We ran r²SCAN+U on perovskite thallium nickelate and found that its average Bader volume of Tl is 14.4 Å3, its average Bader volume of Ni is 7.5 Å3 and its average Bader volume of O is 10.6 Å3.

We ran DFT (r2SCAN) on EuOs₄B₄ (europium osmium boride) [P4₂/n, no. 86] and found that its average Bader volume of Eu is 17.2 Å3, its average Bader volume of Os is 16.4 Å3 and its average Bader volume of B is 8.0 Å3.

When the Y-Mg-Ir-Pd compound Y₃Mg₃Ir₂Pd [P6̄2m, no. 189] is calculated with DFT (r2SCAN), the average Bader volume of Y is 16.1 Å3, the average Bader volume of Mg is 7.2 Å3, the average Bader volume of Ir is 38.3 Å3 and the average Bader volume of Pd is 40.2 Å3.

When EuLu₂F₈ (europium lutetium fluoride) [C2/m, no. 12] is calculated with DFT (r2SCAN), the average Bader volume of Eu is 17.9 Å3, the average Bader volume of Lu is 11.1 Å3 and the average Bader volume of F is 12.5 Å3.

We ran DFT (r2SCAN) on the Mg-Zn-Sn compound Mg₅Zn₂Sn [I4/mcm, no. 140] and found that its average Bader volume of Mg is 8.3 Å3, its average Bader volume of Zn is 35.7 Å3 and its average Bader volume of Sn is 54.1 Å3.

We ran DFT (r2SCAN) on Hf2TaAl [P4/mmm] and found that its average Bader volume of Hf is 17.1 Å3, its average Bader volume of Ta is 23.9 Å3 and its average Bader volume of Al is 18.9 Å3.

We ran r²SCAN+rVV10 on Os₃H₂C₈O₈S₂ [C2/c, no. 15] and found that its average Bader volume of Os is 15.7 Å3, its average Bader volume of H is 8.1 Å3, its average Bader volume of C is 10.2 Å3, its average Bader volume of O is 19.2 Å3 and its average Bader volume of S is 25.3 Å3.

We ran DFT (r2SCAN) on ErPdGa [Pnma] and found that its average Bader volume of Er is 15.9 Å3, its average Bader volume of Pd is 23.3 Å3 and its average Bader volume of Ga is 17.8 Å3.

We ran DFT (r2SCAN) on the Zr-Ni-Pt compound Zr₂NiPt [P2₁/m, no. 11] and found that its average Bader volume of Zr is 14.0 Å3, its average Bader volume of Ni is 18.1 Å3 and its average Bader volume of Pt is 25.6 Å3.

When Ra₃UO₆ (radium uranium oxide) [P2₁/c, no. 14] is calculated with DFT (r2SCAN), the average Bader volume of Ra is 28.3 Å3, the average Bader volume of U is 14.2 Å3 and the average Bader volume of O is 16.4 Å3.

When ordered Sr₀.₇₅Ca₀.₂₅Zn [P4/mmm, no. 123] is calculated with DFT (r2SCAN), the average Bader volume of Sr is 22.0 Å3, the average Bader volume of Ca is 15.8 Å3 and the average Bader volume of Zn is 35.7 Å3.

When Tl2LaAcS4 [P2/m] is calculated with r²SCAN+rVV10, the average Bader volume of Tl is 32.0 Å3, the average Bader volume of La is 21.6 Å3, the average Bader volume of Ac is 24.7 Å3 and the average Bader volume of S is 32.1 Å3.

We ran DFT (r2SCAN) on half-Heusler TiCoAs and found that its average Bader volume of Ti is 10.0 Å3, its average Bader volume of Co is 13.4 Å3 and its average Bader volume of As is 19.8 Å3.

When C₁₀H₁₂N₄O₅S₂Zn [C2/c, no. 15] is calculated with r²SCAN+rVV10, the average Bader volume of Zn is 10.6 Å3, the average Bader volume of C is 8.0 Å3, the average Bader volume of O is 16.5 Å3, the average Bader volume of N is 15.1 Å3, the average Bader volume of H is 4.2 Å3 and the average Bader volume of S is 26.1 Å3.

When Hf(HPO₃)₂ [P3̄m1, no. 164] is calculated with r²SCAN+rVV10, the average Bader volume of Hf is 9.8 Å3, the average Bader volume of H is 9.2 Å3, the average Bader volume of P is 3.5 Å3 and the average Bader volume of O is 16.5 Å3.

When NdNiP [P63/mmc] is calculated with DFT (r2SCAN), the average Bader volume of Nd is 18.8 Å3, the average Bader volume of Ni is 15.2 Å3 and the average Bader volume of P is 20.8 Å3.

When CeMo₃(BO₃)₄ [R32, no. 155] is calculated with r²SCAN+U, the average Bader volume of Ce is 18.1 Å3, the average Bader volume of Mo is 12.7 Å3, the average Bader volume of B is 1.5 Å3 and the average Bader volume of O is 13.6 Å3.

When the Pd-Ag-Zn compound PdAg₃Zn₄ [Pmna, no. 53] is calculated with DFT (r2SCAN), the average Bader volume of Pd is 17.4 Å3, the average Bader volume of Ag is 17.0 Å3 and the average Bader volume of Zn is 13.5 Å3.

We ran r²SCAN+rVV10 on Tl₃MnAl₂Te₆ (thallium manganese aluminum telluride) [C2/m, no. 12] and found that its average Bader volume of Tl is 30.1 Å3, its average Bader volume of Mn is 13.8 Å3, its average Bader volume of Al is 8.0 Å3 and its average Bader volume of Te is 37.5 Å3.

When FeC₆O₂N₆H₈ [C2/m, no. 12] is calculated with r²SCAN+rVV10, the average Bader volume of Fe is 9.0 Å3, the average Bader volume of C is 8.4 Å3, the average Bader volume of O is 14.2 Å3, the average Bader volume of N is 18.5 Å3 and the average Bader volume of H is 5.4 Å3.

When Hf₄PdN₂ (hafnium palladium nitride) [Cmcm, no. 63] is calculated with DFT (r2SCAN), the average Bader volume of Hf is 14.0 Å3, the average Bader volume of Pd is 24.6 Å3 and the average Bader volume of N is 12.6 Å3.

When NaHI₂O₆ [C2/c, no. 15] is calculated with DFT (r2SCAN), the average Bader volume of Na is 9.5 Å3, the average Bader volume of H is 1.2 Å3, the average Bader volume of I is 18.1 Å3 and the average Bader volume of O is 18.2 Å3.

We ran DFT (r2SCAN) on the Ti-Zn-Ga compound Ti₃ZnGa₄ [Pmna, no. 53] and found that its average Bader volume of Ti is 11.7 Å3, its average Bader volume of Zn is 15.6 Å3 and its average Bader volume of Ga is 18.2 Å3.

We ran DFT (r2SCAN) on Hf₂ZrTiN (hafnium zirconium titanium nitride) [P4/mmm, no. 123] and found that its average Bader volume of Hf is 20.4 Å3, its average Bader volume of Zr is 18.4 Å3, its average Bader volume of Ti is 17.8 Å3 and its average Bader volume of N is 12.1 Å3.